DFT results

Q: What does DFT-HSE06 give for TaRhCo (P63/mmc) (remark: without LO-TO splitting)?
A: The highest phonon wavenumber at q = 0 (without LO–TO splitting) is 250 cm⁻¹.